{"formula": "La2Cd2SbPO2", "sg": "P4mm", "xc": "r2SCAN shifted to the HSE06 gap", "refractive index at 589 nm (across c)": 3.71, "refractive index at 589 nm (along c)": 3.63}